MnCu3In4 (I4/mmm) by r²SCAN (remark: doubtful: the cell and its end members may not have kept one structure) -> energy of mixing from MnIn and CuIn in the P4/mmm structure -16.55 meV/atom